Computed values

* KRbCl2F2 (Cmcm): HSE06 average distance d<sub>avg</sub> from K to the 5 nearest atoms 2.743 Å
* K<sub>4</sub>SiCN<sub>4</sub> (No. 12): r2SCAN average distance d<sub>avg</sub> from K to the 5 nearest atoms 2.906 Å
* ordered K<sub>0.25</sub>Rb<sub>0.75</sub>ClF (No. 38): r2SCAN average distance d<sub>avg</sub> from K to the 5 nearest atoms 2.747 Å
* K3RbPd2H4 (Amm2): r2SCAN average distance d<sub>avg</sub> from K to the 5 nearest atoms 2.920 Å